ZnMgSi2P4 (I-4), negative charge carriers (e⁻) | r²SCAN + SOC | Seebeck coefficient at 300 K (doping 1e+18 per cm³): -362 μV/K | Seebeck coefficient at 300 K (doping 1e+19 per cm³): -177 μV/K | Seebeck coefficient at 300 K (doping 1e+20 per cm³): -69 μV/K | Seebeck coefficient at 300 K (doping 1e+21 per cm³): -33 μV/K
Sn2Sb2Se5 (P-3m1) | r²SCAN+rVV10 | mean on site force constant (Sn): 50 N/m | mean on site force constant (Sb): 65 N/m | mean on site force constant (Se): 60 N/m
TlClO4 (thallium(I) perchlorate) (Pnma), holes in the valence band | r²SCAN + SOC | Seebeck coefficient at 900 K (doping 1e+18 per cm³): 786 μV/K | Seebeck coefficient at 900 K (doping 1e+19 per cm³): 588 μV/K | Seebeck coefficient at 900 K (doping 1e+20 per cm³): 390 μV/K | Seebeck coefficient at 900 K (doping 1e+21 per cm³): 198 μV/K
Ru2SeS3 (P2_1) | HSE06 + SOC | undoped carriers of each sign (900 K): 2.1e+16 per cm³
RbBS3 (P2_1/c) | r²SCAN (remark: without LO-TO splitting) | highest zone-center phonon: 753 cm-1
BiAgOS (P4/nmm) | r²SCAN | volume: 17.9 Å³/atom
Li2CdGeO4 (Pmn21) | r²SCAN | largest Pockels coefficient: 1.59 pm/V | largest n3r: 9.68 pm/V | largest n3r over the permittivity along the field: 1.25 pm/V
orthorhombic osmium hexafluoride | r²SCAN+rVV10 | rms displacement along one axis at 0 K (Os): 0.038 Å | rms displacement along one axis at 0 K (F): 0.073 Å
NbRhSi (Pnma) | r²SCAN + SOC (remark: The undoped crystal's own electrons and holes change the coefficient by 10 μV/K or more up to 10²¹ per cm³ at 300 K, up to 10²¹ at 600 K and up to 10²¹ at 900 K, and the second set's often at heavier doping and lower temperature too. Those values hang on the overlap, and on giving electrons and holes the same relaxation time. HSE06 gives these bands no gap) | undoped conductivity over relaxation time (c, 300 K): 51 ×10¹⁸ per Ω m s | undoped conductivity over relaxation time (c, 600 K): 51 ×10¹⁸ per Ω m s | undoped conductivity over relaxation time (c, 900 K): 53 ×10¹⁸ per Ω m s
SrPdTeO6 (P312), at 600 K | r²SCAN | lattice thermal conductivity (a): 6.0 W/(m K) | lattice thermal conductivity (b): 6.0 W/(m K) | lattice thermal conductivity (c): 2.4 W/(m K)
C4H8Li2O8 (P-1), holes | r²SCAN + SOC | Seebeck coefficient at 600 K (doping 1e+18 per cm³): 770 μV/K | Seebeck coefficient at 600 K (doping 1e+19 per cm³): 572 μV/K | Seebeck coefficient at 600 K (doping 1e+20 per cm³): 373 μV/K | Seebeck coefficient at 600 K (doping 1e+21 per cm³): 166 μV/K
Ag2ZnSnTe3S (Cm) | HSE06 + SOC | undoped conductivity over relaxation time (best conducting, 300 K): 0.00064 ×10¹⁸ per Ω m s | undoped conductivity over relaxation time (best conducting, 600 K): 0.084 ×10¹⁸ per Ω m s | undoped conductivity over relaxation time (best conducting, 900 K): 0.62 ×10¹⁸ per Ω m s | undoped conductivity over relaxation time (second, 300 K): 0.00030 ×10¹⁸ per Ω m s | undoped conductivity over relaxation time (second, 600 K): 0.046 ×10¹⁸ per Ω m s | undoped conductivity over relaxation time (second, 900 K): 0.35 ×10¹⁸ per Ω m s
ZnMgSeS (P3m1) | r²SCAN | largest shear thickness coupling k2: 3.4 % | largest clamped film e31f: 0.36 C/m² | largest harvesting figure: 1.7 GPa
Sc5La3O12 (Ia-3d), calculated at 600 K | r²SCAN | frequency below which heat is carried (50%): 45 cm-1 | frequency below which heat is carried (90%): 131 cm-1
DyAs (dysprosium arsenide) (Fm-3m) | r²SCAN | rms displacement along one axis at 298 K (Dy): 0.077 Å | rms displacement along one axis at 298 K (As): 0.075 Å
PrP5 (praseodymium pentaphosphide) (P2_1/m) | r²SCAN | vibrational free energy (50 K): 49 meV/atom | vibrational free energy (100 K): 46 meV/atom | vibrational free energy (200 K): 33 meV/atom | vibrational free energy (298 K): 11 meV/atom | vibrational free energy (600 K): -96 meV/atom | vibrational free energy (1000 K): -296 meV/atom